Computed values

[rev-vdW-DF2//r2SCAN+rVV10] clean (110) surface of molybdenum, inhibitor layer of butyl(dimethylamino)dimethylsilane (bound by SiMe2(nBu)(NMe2) → SiC8H20N* + ½ H2), 1.54 nm² supercell (remark: r2SCAN+rVV10 missed its lab check on layers' densities and losses): reaction energy per molecule for raising the grafting density from 0 to 0.7 nm⁻² = -1.73 eV, reaction energy per molecule for raising the grafting density from 0.7 to 1.3 nm⁻² = -1.56 eV, reaction energy per molecule for raising the grafting density from 1.3 to 2 nm⁻² = -0.67 eV
[r²SCAN] amorphous gallium-zinc oxide (2:1 Ga:Zn), Zn atom (neighbours O at 2.03, 2.06, 2.08, 2.11 and 2.26 Å; nearest metal Zn at 2.98 Å), defect-free, melt-quenched sample 2 (remark: not checked against measurements; a learned potential made the glass): initial-state ΔBE(Zn 1s) vs. the Zn mean in the defect-free film = -0.20 eV
[r2SCAN+rVV10] polar Pca2₁ HfO2 containing La on 6.25% of cation sites together with compensating O-site vacancies on 1.56% of O sites, (111)-oriented film, ε = +1% (biaxial), one Hf30La2O63 special quasirandom structure, monodomain, x1 along the long cell axis, x3 along P referenced to fluorite: e33^clamped-ion = 0.57 C/m², e33^int = -1.95 C/m², unrelaxed-ion elastic constant C33 = 425 GPa
[r²SCAN] β-Ga2O3 (space group C2/m) doped with 9.5×10²⁰ cm⁻³ W substituting for 2.5% of the Ga, neutral dopant in a periodic supercell, site coordinated by 6 O, undoped r2SCAN lattice parameters, without SOC (remark: not checked against measurements; dopant states pin the Fermi level, so the carrier count is an estimate): Fermi level position above the CBM = 0.405 eV
[LDA] cadmium-doped tetragonal ZrO2 (space group P42/nmc) with Cd on 3.12% of its cation sites and compensating vacancies on 1.56% of its O sites, fully relaxed, single Zr31CdO63 SQS (remark: the same calculation in r2SCAN+rVV10 missed its lab check): mean static k value at fixed strain = 39.3, lowest eigenvalue of the clamped static dielectric tensor = 21.2, intermediate principal static dielectric constant at constant strain = 47.4, largest principal static εr at constant strain = 49.3
[RPBE//r2SCAN+rVV10] silicon (100)-(2×1) with a single fluorine on each dimer atom, etch step (*Ge)SiF3 + HF(g) → *GeH + SiF4(g) (HF breaking the last Si-Ge back bond; once the site has reacted with 2 F2; Ge in place of two of the site's Si neighbours), 1.18 nm² surface cell (remark: not checked against measurements; other bonds change too): overall reaction energy, separated reactants to separated products = -1.86 eV, energy change from the separated reactants to the products as adsorbed, desorption not included = -1.54 eV, product desorption energy = -0.32 eV
[rev-vdW-DF2] the reaction Ti(CH3CH(CH3)O)4* → Ti(CH3CH(CH3)O)3(CH3C(CH3)O)* + H* on Al-terminated γ-TiAl(110) (remark: this method puts whole depositions too far uphill): ΔrE for separately adsorbed species = 0.24 eV
[r²SCAN] a-InGaZnO4, O atom (bonded to 2 In, 1 Ga and 1 Zn; 3.27 Å from the defect) at an O vacancy (charge 0; the missing O was bonded to 2 In and 1 Zn; nearest metals In at 1.8 Å, In at 1.8 Å, Zn at 2.9 Å, Zn at 3.4 Å and Ga at 3.6 Å) (remark: not checked against measurements; a learned potential made the glass; with the core hole its sign may differ): initial-state ΔBE(O 1s) vs. the O mean in the defect-free film = -0.06 eV, initial-state O 1s core-level shift (CLS) from the same atom's binding energy in the pristine structure = -0.36 eV